Calculated properties

Ga<sub>2</sub>TeSe [R3m], nanosheet, 4-layer; HSE06@PBE (remark: doubtful); E<sub>vac</sub> − E<sub>VBM</sub>: 4.5 eV
Zn<sub>4</sub>Te<sub>3</sub>Se [P-43m]; SevenNet-0 (machine-learned potential); formation energy: -0.5 eV per atom
ZrBeSi [P6<sub>3</sub>/mmc], V<sub>Si</sub><sup>×</sup> defect, vs. pure elements, 24 atoms/cell; DFT-LDA (remark: doubtful); formation enthalpy: 3.8 eV
MnZn3 [P63/mmc], (0001) surface, 6.5 Å film; vdW-DF; E<sub>surf</sub>: 1.2 J m⁻²
Cd₆SeSTe₄ [Cm, monoclinic]; Stillinger-Weber (force field); isotropic aggregate V<sub>S</sub>: 2.025 km/s; Debye temperature Θ<sub>D</sub> from the average sound velocity: 213.4 K
PdBiSb [P-1]; DFT (PBE); formation energy: -0.2 eV per atom
TaIrO<sub>4</sub> [Pmn2<sub>1</sub>], La<sub>Ta</sub> defect, substitution level 1/4; DFT (r2SCAN); energy of substitution: -1.7 eV
Ca<sub>2</sub>Sn<sub>2</sub>SiGeO<sub>10</sub> [C2]; HSE03; theoretical E<sub>g</sub>: 4.5 eV
(11-20) PbSnTe<sub>2</sub> surface [R-3m], 9.0 Å thick film; CHGNet 0.3.0 (machine-learned potential); E<sub>surf</sub>: 0.1 J m⁻²
Mg<sub>2</sub>Cd<sub>2</sub>I<sub>5</sub>Cl<sub>3</sub>, nanosheet; PW91; conduction band minimum below the vacuum level: 4.0 eV
HfNbIr<sub>2</sub>O<sub>8</sub> [C2/m], N<sub>O</sub> defect (next to 1 Hf and 2 Ir), doped with 12.5% nitrogen; LAK (remark: doubtful: the average over energy may be far from the value at the Fermi level itself, and can even change the other way); electronic density of states near the Fermi level (within about 0.4 eV): 0.101 states/eV per atom
HfPtSi [F-43m]; DFT-LDA; theoretical largest gap near E<sub>F</sub>: 1.402 eV; theoretical ε(lowest unoccupied) − ε(highest occupied): 1.402 eV